Simulation summary

At the MACE-MPA-0 (machine-learned potential) level, HfTi2Nb2N5 (R3m) (-2% uniaxial strain along [0001]) shows a total energy per atom referenced to zero strain of 2.962 meV/atom and a σ (uniaxial, tension positive) of -4.497 GPa.

According to DFT-PBEsol, a sheet of PbSnCl4 (+4% uniaxial strain along a shortest lattice vector, other dimensions held) has a total energy per atom referenced to zero strain of 3.235 meV/atom and a uniaxial stress (tension positive) of 0.678 N/m.

According to PET-OMat-S (machine-learned potential), YIn2N3 (Immm) (+1.6% biaxial strain in the (001) plane) has a total energy per atom referenced to zero strain of 7.160 meV/atom and a mean in-plane normal stress in the tension-positive convention of 5.018 GPa.

According to PBE+D3(BJ)-ATM, SiC (I-4m2) (+2% biaxial strain in the (001) plane, other dimensions held) (remark: doubtful) has a total energy per atom referenced to zero strain of 9.333 meV/atom.

At the PET-OMAD-S+D3(BJ) (machine-learned potential) level, HfSSe (P3m1) (-1% biaxial strain in the (0001) plane) shows a total energy per atom referenced to zero strain of 1.937 meV/atom and a mean in-plane normal stress in the tension-positive convention of -1.469 GPa.

According to PBE+D3(BJ), TiF2Br2 (Cmmm) (+1.6% biaxial strain in the (010) plane, other dimensions held) has a total energy per atom referenced to zero strain of 4.986 meV/atom and a mean in-plane normal stress in the tension-positive convention of 2.170 GPa.

According to CHGNet 0.3.0 (machine-learned potential), Ti3C2Si (P63/mmc) (+1.6% biaxial strain in the (0001) plane, other dimensions held) has a total energy per atom referenced to zero strain of 7.275 meV/atom and a mean in-plane normal stress in the tension-positive convention of 5.815 GPa.

According to rigid-ion Morse (force field), cubic BaTiO3 (-4.5% biaxial strain in the (001) plane) has a total energy per atom referenced to zero strain of 39.75 meV/atom and a mean in-plane normal stress in the tension-positive convention of -11.92 GPa.

According to PET-OMat-S (machine-learned potential), RhCo4Ni2 (R3m) (+1.5% biaxial strain in the (0001) plane) has a total energy per atom referenced to zero strain of 6.188 meV/atom and a mean in-plane normal stress in the tension-positive convention of 5.691 GPa.

At the DFT (LDA) level, PtS2 (P-3m1) (+1.6% biaxial strain in the (0001) plane, other dimensions held) shows a total energy per atom referenced to zero strain of 7.879 meV/atom and a mean in-plane normal stress in the tension-positive convention of 4.984 GPa.

According to DFT (LDA), ordered YSc0.5In0.5N2 (C2/m) (+1% biaxial strain in the (100) plane) has a total energy per atom referenced to zero strain of 3.234 meV/atom and a mean in-plane normal stress in the tension-positive convention of 4.001 GPa.

According to DFT-PBEsol, ordered Mg0.5Zn0.5Sn2O5 (Amm2) (+2% biaxial strain in the (001) plane, other dimensions held) has a total energy per atom referenced to zero strain of 9.550 meV/atom and a mean in-plane normal stress in the tension-positive convention of 5.941 GPa.